Simulation summary

[r2SCAN+rVV10//rev-vdW-DF2] surface reaction SiH3N(CH3)2* → N(CH3)2* + SiH3* over Si-terminated tetragonal WSi2(112) pre-covered by 14.5 F atoms per square nanometre, 1.24 nm² cell (remark: the same calculation in rev-vdW-DF2 missed its lab check on clean surfaces' barriers; the layer has a lower arrangement that the search missed; the barrier may be too high, as the path starts above the reactants' lowest state; the surface itself rearranges; the layer rearranges into a higher form than its reference, and a lower one may exist; may include a further rebuilding of the surface): transition-state energy referenced to the vapor-phase reactant = 1.63 eV, difference in gas-referenced transition-state energy between the covered and clean surfaces (covered − clean) = 2.35 eV
[r2SCAN+rVV10] hydroxylated α-cristobalite SiO2(101) (single silanols, 4.9 OH/nm²), band of the wag of CH2 bonded to C and Mo (mixed with the rock of CH3 bonded to C; one mode per cell) at the reacting site after the step O-MoCl4* + AlEt3 → O-MoEtCl3* + AlEt2Cl (earlier: MoCl5 binds at O-H and loses Cl as HCl), 1.6 nm² cell (remark: such values missed their lab check in r2SCAN+rVV10; the product may have lower forms): ω_harm = 1167 cm-1, harmonic vibrational frequency upon H-to-D isotopic substitution = 963 cm-1
[BEEF-vdW on rev-vdW-DF2 geometries] clean Ta-terminated θ-TaN(0001), ordered monolayer of the thiol C8H18S (R-SH → RS* + ½ H2, R = octyl), 4.48 molecules per nm², 1 per cell (remark: this kind of calculation missed its lab check; such changes were mostly too negative): ΔWF upon coating = -1.88 eV
[ωB97M-V/SMD//B3LYP-D4] wet chemical oxidation of the Si-Si bond in silicon (cluster model Si(OH)3-SiH(SiH3)2) by aqueous HO2⁻, 3 further explicit waters, etchant at 1 mol/L, multistep oxidation (remark: this method missed its lab check): ΔE_elec of the reactant complex vs. separated reactants = -84.3 kJ/mol, electronic energy of the first transition state (Si-O bond formation) relative to the separated reactants = -55.2 kJ/mol, ΔEel(separated reactants → intermediate adduct) = -78.6 kJ/mol, ZPE-uncorrected electronic energy of TS2 relative to separated reactants, Si-O forming, Si-Si and O-O breaking plus H transfer = -53.5 kJ/mol, electronic energy of the exit-channel complex relative to the separated-reactant asymptote = -610.9 kJ/mol
[LC-ωPBE-D3(BJ)/SMD//B3LYP-D4] oxidation by aqueous H2O2 of the Si–Si bond in silicon modeled as a Si(SiH3)(OH)2–SiH3 cluster, no further explicit waters, etchant at 1 mol/L, one-step oxidation (remark: this method missed its lab check): ΔG of the reactant complex vs. separated reactants (25 °C) = 23.8 kJ/mol, Gibbs energy of the transition state relative to the separated reactants (2 Si-O bonds form, Si-Si breaks, O-O breaks and H transfer, 25 °C) = 162.7 kJ/mol, G(product complex) − G(separated reactants) at 25 °C = -526.6 kJ/mol
[r2SCAN+rVV10] OH-terminated β-Ga2O3(010) with 5.8 terminal and 5.8 bridging hydroxyls per nm², F atom (bonded to Mo, and to Ga of the surface; one of 3 alike) of intact adsorbed MoF6, coverage 0.73 per nm² (remark: at best metastable, as a reacted form is lower; a bond of the surface opens): bonded F–Mo distance = 2.07 Å, adsorbate–surface F–Ga bond length = 2.01 Å, height h above the top non-H atom of the adsorbate-free slab = -0.2 Å
[r2SCAN+rVV10] a bilayer of WSSe (Se-W-S from the bottom) on WSSe (S-W-Se from the bottom) with its upper layer shifted 1/6 of the cell's long diagonal from AbA AbA stacking, at -2% biaxial strain, sites lettered from the bottom, anions in capitals, AbA BcB is at 1/3 (remark: not checked against measurements): relative stacking energy (AbA BcB set to zero) = 35.40 meV per unit cell, interlayer gap Δz between the interfacial atomic planes = 3.652 Å, potential step (top vacuum minus bottom vacuum) = -4.8 mV
[HSE06 hybrid DFT] a-ZrO2-coated a-SiO2, O atom (bonded to 1 Si at 1.63 Å and 2 Zr at 2.20 to 2.26 Å; 4.5 Å from the defect's centre; 0.9 Å into the amorphous ZrO2 from the interface) at an O vacancy (charge 0; 3.1 Å into the amorphous SiO2 from the interface) in a stack (remark: one small model of the interface): IAO-derived net atomic charge q(O) in the ground state = -0.88 e
[HSE06-D3//r2SCAN+rVV10] hexafluoroacetylacetone (enol) adsorbed on bare monoclinic HfO2(001), coverage 0.95 per nm², reacted: split into C5HO2F6 (on Hf and O) and H (on O), 1 O-H bond opened (remark: not checked against measurements; the surface is metastable, as it has a lower form; other products may be lower): E_ads for reactive adsorption from the gas phase (negative if exothermic) = -4.34 eV
[ωB97X-D3(BJ)] the gas-phase ligand exchange Pt(CH3)2(cod) + AlH(CH3)2 → PtH(CH3)(cod) + Al(CH3)3, cod: 1,5-cyclooctadiene: r(Pt–H) for the bond formed in the first product = 1.59 Å, Mayer bond order (MBO) of the newly formed Pt–H bond in the first product = 0.92, Pt Hirshfeld charge (first product) = 0.27 e, newly formed Al–C bond distance in product 2 = 1.96 Å, Al–C Mayer bond order in the second product (new bond) = 1.05, Hirshfeld charge on Al in the second product = 0.59 e
[rev-vdW-DF2 on r2SCAN+rVV10 geometries] amorphous InGaZnO4, one Kr atom, at one cell's bottleneck, in a ring of 3 Ga, 2 In, 1 Zn and 6 O atoms, centred 0.95 Å from the nearest atom of the undisturbed glass, closest contact Kr to Zn 2.45 Å (remark: not checked against measurements; a learned potential made the glass; bonds of the glass change; one of the path's saddles is unconfirmed, so the barrier may be too low; a lower path may be missing; the energy may include a settling of the glass): diffusion energy barrier ΔE_diff (top of the easiest pathway through the glass, with the lowest-energy site as zero) = 2.69 eV
[rev-vdW-DF2] atomic nitrogen incorporated interstitially just below the Si-terminated (021) facet of ZrSi2, axes c < a < b, the most weakly bound atom of an adsorbed layer of 4.9 N atoms/nm² (3 per cell), with the others left on the surface, most stable site 2.58 to 5.16 Å deep (remark: this method missed its lab check on pure metals): energy difference ΔE with respect to N at the surface adsorption site = 1.97 eV
[HSE06 ΔSCF on r2SCAN+rVV10 geometries] bare non-crystalline Al2O3, surface Al atom (bonded to 4 O; 2.4 Å below the adsorbate-free surface's top heavy atom) beside intact adsorbed AlCl3, coverage 0.90 per nm² (remark: its lab check passed, but had no case like this; one small patch, and a learned potential made the glass; partly dissociated, with a bond stretched by over 18%; its calibration, in a metal, may not carry over; a bond of the surface opens): Al 2p3/2 binding energy (referenced to the vacuum level of the adsorbate-free surface, calibrated to one measured line) = 80.58 eV
[r2SCAN+rVV10] one C atom on suspended 1H-WS2 monolayer with a closest-spaced top–bottom pair of S vacancies (remark: barely checked against measurements): binding energy at the most stable site (relative to the free atom, positive if bound) = 7.99 eV, deepest-site energy with respect to the adsorbed atom on the undefected layer = -6.24 eV
[harmonic transition-state theory on rev-vdW-DF2] reaction W(C6H6)2* → W(cyclo[CCHCHCHCHCH])(C6H6)* + H* on W(110) (remark: this method missed its lab check on barriers; an adsorbate's ring lies on the surface, and has nearly left its metal): log10 of the site-normalized backward rate constant in s⁻¹ at unit coverages, 300 °C = -32.0
[harmonic transition-state theory on r2SCAN+rVV10//rev-vdW-DF2] reaction Cu(P(CH3)3)(Cp)* → Cu(P(CH3)3)* + (Cp)* on Al/Cu-terminated θ-CuAl2(101) (remark: the same calculation in rev-vdW-DF2 missed its lab check on barriers; the saddle has no imaginary mode on a rigid slab): log10 of the site-normalized backward rate constant in s⁻¹ at unit coverages, 300 °C = 2.1, log10 of the reactive sticking coefficient at 300 °C = 0.0
[rev-vdW-DF2] bare w-ZnO(10-10), ordered monolayer of the phosphonic acid C6H2F5O3P (R-PO(OH)2 → RPO3H* + H*, R = pentafluorophenyl, H* on a surface anion) (remark: not checked against measurements; a small difference, which magnifies errors; at one density or more, protons moved, so the layer isn't quite the equation's product): ΔE_rxn per additional molecule for a coverage change from 2.39 to 2.98 nm⁻² (exothermic if negative) = -3.5 eV, ΔE_rxn per additional molecule for a coverage change from 2.98 to 3.98 nm⁻² (exothermic if negative) = -2.1 eV
[harmonic transition-state theory on optB88-vdW//rev-vdW-DF2] H2* + I* → HI* + H* step on the mixed Mo/Si-terminated tetragonal MoSi2 (110) surface (remark: the same calculation in rev-vdW-DF2 missed its lab check on barriers): 200 °C forward rate constant per site at unit coverages, log10(k/s⁻¹) = -1.2, 300 °C forward rate constant per site at unit coverages, log10(k/s⁻¹) = 1.2, 400 °C forward rate constant per site at unit coverages, log10(k/s⁻¹) = 2.8, log10 of the site-normalized backward rate constant in s⁻¹ at unit coverages, 300 °C = 11.9
[DD-r2SCAN + one-dimensional multiphonon theory with HSE06 coupling] beta-Si3N4 (space group P63/m), C on Si's site, net spin 1 μB at charge -1 and 0 μB at charge -2 (remark: one charge is never the lowest (negative U); such values missed their lab check badly, and real capture can be far faster): direct multiphonon-emission cross section for conduction-band electron capture at room temperature, q = -1 = 6.7e-17 cm²
[GGA-PBEsol] cubic Ni (space group No. 225), vacancy-assisted diffusion of substitutional Nb on Ni sites, path: the lowest for long-range travel: activation energy for migration = 1.18 eV
[r2SCAN meta-GGA] amorphous 3:1:2 indium-gallium-zinc oxide, O atom (bonded to 2 In and 2 Zn; to 1 In and 2 Zn without the defect; 3.14 Å from the defect) at an O vacancy holding one H (charge -1; as H on metal; the missing O was bonded to 1 In, 1 Ga and 2 Zn; nearest metals Ga at 2.0 Å, Zn at 2.1 Å, Zn at 2.1 Å, In at 2.5 Å and Ga at 3.3 Å) (remark: such values missed their lab check; a learned potential made the glass; it may ionize in a larger cell; metals trap two of the electrons, and in HSE06 such forms are almost never as stable as charge +1): electric quadrupole coupling constant C_Q of the O-17 nucleus = 2.84 MHz, η (EFG) = 0.87
[DD-r2SCAN] zinc-blende GaAs (space group F-43m), Be on Ga's site next to Sn on Ga's site, in its lowest form at each charge: algebraically smallest eigenvalue of Pij, the elastic dipole tensor, in the 0 charge state (positive if the crystal expands) = -0.7 eV, middle principal value of the elastic dipole tensor Pij at q = 0 (positive = expands the crystal) = -0.7 eV, largest principal value of the elastic dipole tensor in charge state 0 (positive for lattice expansion) = -0.6 eV
[ωB97M-V/C-PCM//B3LYP-D4] Si-O bond breaking by HF + H3O⁺ (aqueous, SiO_xN_y cluster model Si(OH)3-OSi(NH2)3), 3 further explicit waters, etchant at 1 mol/L, its parts already together, associative path (remark: this method missed its lab check): overall free-energy barrier ΔG‡ (25 °C, largest climb from the reactants or any earlier minimum) = 33.2 kJ/mol, log10 of the per-bond transition state theory rate in s⁻¹ at 25 °C with 1 M preformed etchant complex = 7.0
[r2SCAN meta-GGA] Si (space group Fd-3m), ordered alloy with S on 1 of 16 Si sites, neutral Si15S cell of symmetry R3m, in tension along [111], other stresses relaxed (remark: the cell distorts with no load, and only one orientation of that was followed; a metastable form, as the cell has a lower one with no load): ΔV/V0 at 15% tensile strain = 10.5 %, ΔV/V0 at 16.5% tensile strain = 11.8 %, ΔV/V0 at 17.5% tensile strain = 12.7 %, ΔV/V0 at 18.8% tensile strain = 13.9 %, ΔV/V0 at 20% tensile strain = 15.4 %
[r2SCAN+rVV10//rev-vdW-DF2] reaction SiH3Cl* → SiH2Cl* + H* on Si-terminated PtSi(011) (axes b < a < c) precovered with 3.8 CH3 per nm², 1.58 nm² cell (remark: the same calculation in rev-vdW-DF2 missed its lab check on clean surfaces' barriers): activation energy from the adsorbed reactant = 0.18 eV, ETS − E(separately adsorbed products) = 1.75 eV
[r2SCAN+rVV10//rev-vdW-DF2] the reaction Ti(CH3CH(CH2)O)* → Ti* + CH3CH(CH2)O* on Si/Ti-terminated Ti5Si3(0001) (remark: this method puts whole depositions too far uphill; run without spin, with rev-vdW-DF2's change with spin added; the program warned about an electronic state): reaction energy at infinite separation of the adsorbed species = 0.46 eV
[binary-encounter-Bethe (BEB) theory on G0W0 levels//ωB97X-D3(BJ)] gaseous GeHBr, name: bromogermylene (remark: not checked against measurements): electron collisional ionisation rate coefficient in a Maxwellian plasma with kT_e = 2 eV = 4.2e-16 m³/s, electron collisional ionisation rate coefficient in a Maxwellian plasma with kT_e = 3 eV = 3.1e-15 m³/s, electron collisional ionisation rate coefficient in a Maxwellian plasma with kT_e = 5 eV = 1.8e-14 m³/s, electron collisional ionisation rate coefficient in a Maxwellian plasma with kT_e = 10 eV = 7.9e-14 m³/s
[RPBE//rev-vdW-DF2] CHCHCHCHCHC(a) → CHCCHCHCHC(a) + H(a) on RuAl(110)-Al/Ru: activation energy from the adsorbed reactant = 0.52 eV
[r2SCAN+rVV10] 3R-MoS2 (space group R3m), Ce on Mo's site (remark: the spin is unsure): unpaired electron count at charge -1 = 1, unpaired electron count at charge -2 = 0.0, μ_Ce in the PAW sphere at defect charge state q = -1 = 0.12 Bohr magnetons
[r2SCAN meta-GGA] Ti at the coincidence interface of Cu(111) with Al-terminated wurtzite AlN(0001), substituting on the most compressed Cu site, one solute atom per 0.72 nm², matched at 13:9 surface cells, rotated by 13.9°, AlN strained by -2.2% and -2.2% (remark: not checked against measurements; an idealized interface, with no sites tried inside the AlN): solute binding energy relative to a substitutional site in bulk Cu, negative if bound = 0.04 eV
[r2SCAN on PBEsol geometries] cubic Mo (space group No. 229), argon atoms randomly occupying molybdenum lattice sites, 3.0 per 100 lattice sites: density of states at the Fermi level = 0.56 states/(eV atom)
[HSE06 hybrid DFT] Si vacancy with added 3 H near the interface of nitrided SiO2 on 4H-SiC(11-20), 2.2 Å into the 4H-SiC from interface 1 (remark: one site in one model; the defect moves or rebonds away from this site; its depth differs with its charge): net spin magnetic moment in charge state +3 = 0.00 Bohr magnetons